cubic Ca (110)/cubic LaCd (110) stack by r²SCAN+rVV10 => work of separation 1.40 J/m², shortest distance across 3.24 Å, contact potential -0.281 eV
RhLa8Ge5 (I-4), partner: Mg(0001), face: (1 0 1) by DFT (PBEsol) => work of adhesion to Mg(0001) by PBEsol 1.41 J/m²
Pm-3m HfRu(100) on P63/mmc WS2(0001) by r²SCAN+rVV10 => shortest distance across 2.50 Å, interface dipole -0.348 eV
cubic InSb (110)/orthorhombic LaGaO3 (100) interface by r²SCAN+rVV10 with HSE06 band edges => valence offset (film less substrate) 3.41 eV, conduction offset (film less substrate) -2.01 eV
orthorhombic AuSn4 (010)/fcc Cu (100) stack, lattice match 2 by r²SCAN+rVV10 => work of separation 1.84 J/m², shortest distance across 2.56 Å, contact potential -0.312 eV
BaSnO3/Ba0.5Pb0.5SnO3 on YInO3(001) by a dielectric-dependent hybrid + spin-orbit coupling => hole barrier from the first layer into the second -0.708 eV, calculated first layer's gap 3.65 eV, calculated second layer's gap 3.14 eV
ZnLa2O4 (Cmce) by DFT (r2SCAN) => net moment 0.00 μB/atom
cubic Ir (111)/hexagonal InN (0001)A interface by r²SCAN+rVV10 with HSE06 band edges (remark: this method failed a lab check: a barrier's change between two metals on one substrate) => electron barrier -0.282 eV, hole barrier 0.966 eV
I4/mmm Ba2PbO4(001) on F-43m CdSe(100) by r²SCAN+rVV10 with HSE06 band edges => valence offset (film less substrate) -0.761 eV, conduction offset (film less substrate) 0.258 eV
fcc Al (110)/α-SrTa2O6 (100) stack by r²SCAN+rVV10 => shortest distance across 1.79 Å, interface dipole 0.827 eV
monolayer TiS3 on AuAl2(111) by r²SCAN+rVV10 with HSE06 band edges (remark: the sheet didn't stay whole; this method failed a lab check: a barrier's change between two contacts, against spectra) => electron barrier 0.0787 eV, hole barrier 1.04 eV
zircon-type HfSiO4 (101)/palmierite-type Sr3V2O8 (01-15) stack by r²SCAN+rVV10 => work of separation 1.62 J/m², shortest distance across 2.07 Å, interface dipole -0.619 eV
orthorhombic Sb2Se3 (100)/cubic Si (100) stack by r²SCAN+rVV10 => shortest distance across 2.39 Å, interface dipole -0.0627 eV
Fm-3m Ac(111) on C2/c SrAl4O7(100) by r²SCAN+rVV10 => shortest distance across 2.38 Å, interface dipole 1.41 eV
rhombohedral YOF (0001)/orthorhombic SrGa2Te4 (110) stack, lattice match 2 by r²SCAN+rVV10 => work of separation 0.361 J/m², shortest distance across 2.33 Å, interface dipole -0.657 eV
cubic AlAs (100)/tetragonal ZnP2 (001) interface by r²SCAN+rVV10 with HSE06 band edges => valence offset (film less substrate) 0.510 eV, conduction offset (film less substrate) 0.364 eV